A V_Si^0 center in cubic ordered Ge0.125Si0.875 (space group P-43m) was studied in r²SCAN with the RPA's correction, where its RPA-corrected vacancy formation energy of the least electronegative element equals 4.04 eV.